Cu4Si (I4/m); DFT-PBEsol; mean density of states in a window of roughly ±0.4 eV centred on E_F 0.259 states/eV per atom
PbGeTe4 (#97); DFT-PBEsol; mean density of states in a window of roughly ±0.4 eV centred on E_F 0.272 states/eV per atom; max. Γ phonon freq. (computed cell) 165.3 cm-1
WIn2AsO8 (#65), lattice parameters set to WIn2SbO8 values; MS1; mean density of states in a window of roughly ±0.4 eV centred on E_F 0.102 states/eV per atom
strontium calcium nickel carbide (SrCaNi2C2) (#69); v2-sregTM; mean density of states in a window of roughly ±0.4 eV centred on E_F 0.439 states/eV per atom
Ir2RhCo2 intermetallic (#63); DFT-PBEsol; mean density of states in a window of roughly ±0.4 eV centred on E_F 1.360 states/eV per atom; spin polarisation in the vicinity of the Fermi level -2.71 %; G_Hill 183.6 GPa; isotropic Young's modulus in the Voigt–Reuss–Hill (VRH) scheme 458.5 GPa; max. Γ phonon freq. (computed cell) 268.6 cm-1; maximum local spin moment 1.053 μ_B
Ba9Te2Se (#12); DFT-PBEsol; mean density of states in a window of roughly ±0.4 eV centred on E_F 1.317 states/eV per atom; G_Hill 5.16 GPa; isotropic Young's modulus in the Voigt–Reuss–Hill (VRH) scheme 13.60 GPa; max. Γ phonon freq. (computed cell) 119.7 cm-1; enthalpy of mixing ΔH_mix from the R-3m end members Ba3Se and Ba3Te 3.435 meV atom⁻¹; ν_VRH 0.318
MnZn4 intermetallic (#229); DFT (LDA) (remark: not the ground state); mean density of states in a window of roughly ±0.4 eV centred on E_F 0.772 states/eV per atom; maximum local spin moment 2.668 μ_B
barium magnesium cadmium antimonide (Ba2MgCd3Sb4) (#21); DFT-PBEsol; mean density of states in a window of roughly ±0.4 eV centred on E_F 0.126 states/eV per atom; G_Hill 15.57 GPa; isotropic Young's modulus in the Voigt–Reuss–Hill (VRH) scheme 41.29 GPa; max. Γ phonon freq. (computed cell) 224.2 cm-1; enthalpy of mixing ΔH_mix from the I4/mmm end members BaMg2Sb2 and BaCd2Sb2 -6.174 meV atom⁻¹; ν_VRH 0.326
Ir3Ru intermetallic (#44); vdW-DF-C09; mean density of states in a window of roughly ±0.4 eV centred on E_F 1.091 states/eV per atom; ΔE_mix vs. P63/mmc Ru and P63/mmc Ir -48.25 meV atom⁻¹
Hg5MnSe2Te4 (#156); DFT-PBEsol (remark: not the ground state); mean density of states in a window of roughly ±0.4 eV centred on E_F 0.110 states/eV per atom; spin polarisation in the vicinity of the Fermi level -11.32 %; maximum local spin moment 4.293 μ_B
MoCuAl intermetallic (#129); vdW-DF-cx; mean density of states in a window of roughly ±0.4 eV centred on E_F 0.423 states/eV per atom
zirconium titanium oxide (ZrTi2O) (#65); rMS-RPBEl; mean density of states in a window of roughly ±0.4 eV centred on E_F 0.591 states/eV per atom